DFT results

formula  case  theory  remark  principal ²⁷Al hyperfine value (smallest in size) [MHz]  principal ²⁷Al hyperfine value (middle in size) [MHz]  principal ²⁷Al hyperfine value (largest in size) [MHz]
w-AlN  Cd_{Al} center, charge +1, spin 1, about C1 symmetry, nucleus: Al with 4 N at 1.87 to 1.89 Å, 1.89 Å from the atom with the most spin, the higher in isotropic coupling's size of 2 such  HSE  the isotropic part lacks core polarization  -13.2  -15.1  -15.4